Formula, System, Method, Remark, "ΔE_seg for the most stable segregation site, bulk Ir substitutional reference (negative = attractive) [eV]"
Ru solute at the Σ9(114)[1-10] STGB in fcc Ir, one solute per 1.25 nm² of boundary area, r²SCAN, this method missed its lab check, 0.00